Calculated properties

## rhombohedral YZrP2 in #166
r²SCAN results
absorption of a small sphere in water (400 to 700 nm): 13 μm²/μm³
absorption of a small sphere in water (700 to 1350 nm): 14 μm²/μm³

## orthorhombic HfVSi in #62
r²SCAN results
absorption of a small sphere in water (400 to 700 nm): 13 μm²/μm³
absorption of a small sphere in water (700 to 1350 nm): 5.0 μm²/μm³

## hexagonal RbPaPo3 in #194
r2SCAN+rVV10 results
absorption of a small sphere in water (400 to 700 nm): 14 μm²/μm³
absorption of a small sphere in water (700 to 1350 nm): 4.1 μm²/μm³

## orthorhombic La3CuAu3 in #44
r²SCAN results
absorption of a small sphere in water (400 to 700 nm): 28 μm²/μm³
absorption of a small sphere in water (700 to 1350 nm): 5.0 μm²/μm³

## orthorhombic La3Cu6Ga5 in #71
r²SCAN results
absorption of a small sphere in water (400 to 700 nm): 17 μm²/μm³
absorption of a small sphere in water (700 to 1350 nm): 5.6 μm²/μm³

## hexagonal Hf4AuC2Sb in #187
r²SCAN results
absorption of a small sphere in water (400 to 700 nm): 19 μm²/μm³
absorption of a small sphere in water (700 to 1350 nm): 5.4 μm²/μm³

## SrIrCu2 in R-3m
r²SCAN results
absorption of a small sphere in water (400 to 700 nm): 14 μm²/μm³
absorption of a small sphere in water (700 to 1350 nm): 4.8 μm²/μm³

## orthorhombic Sr3Ga9Al2 in #71
r²SCAN results
absorption of a small sphere in water (400 to 700 nm): 11 μm²/μm³
absorption of a small sphere in water (700 to 1350 nm): 4.8 μm²/μm³

## orthorhombic Mg3Au2Al in #72
r²SCAN results
absorption of a small sphere in water (400 to 700 nm): 15 μm²/μm³
absorption of a small sphere in water (700 to 1350 nm): 2.0 μm²/μm³

## tetragonal ordered TiPdCuIn0.5Ga0.5 in #115
r²SCAN results
absorption of a small sphere in water (400 to 700 nm): 12 μm²/μm³
absorption of a small sphere in water (700 to 1350 nm): 5.6 μm²/μm³

## BaOs2Si2 in Fddd
r²SCAN results
absorption of a small sphere in water (400 to 700 nm): 13 μm²/μm³
absorption of a small sphere in water (700 to 1350 nm): 7.0 μm²/μm³

## ScAgInSn in Pmmm
r²SCAN results
absorption of a small sphere in water (400 to 700 nm): 15 μm²/μm³
absorption of a small sphere in water (700 to 1350 nm): 4.4 μm²/μm³